First-principles data

Calculations on the neutral Te vacancy (VTe) in Zr2N2Te (No. 164) (30-atom cell, from the pure elements) with HSE06 hybrid DFT (remark: doubtful: it includes the strain energy of another functional's geometry) yield an E_form of 2.33 eV.
With DFT (PBEsol), we obtain for Sc4As3Se (No. 221) a Poisson's ratio (Hill) of 0.236, a vL (polycrystal) of 5.849 km/s, an aggregate shear-wave velocity VS of 3.437 km/s and a Debye temperature derived from elastic moduli of 419.8 K.
With DFT (PBEsol), we obtain for a (10-10)-oriented surface of Zr6CN2 (No. 162) (14.7 Å film) a surface energy σ of 2.08 J/m².
Calculations on the neutral Mo vacancy (VMo) (site 2 of 4) in Mo2STe3 (No. 25) (24-atom cell) with CAM-B3LYP (remark: doubtful) yield a theoretical widest DOS gap near the Fermi level EF of 2.017 eV and a theoretical occupied-unoccupied gap of 2.017 eV.